{"formula": "AgAu4Hf", "sg": "C2/m, no. 12", "xc": "DFT (PBEsol)", "⟨d⟩ from the Ag site to its 10 NNs [Å]": 2.880}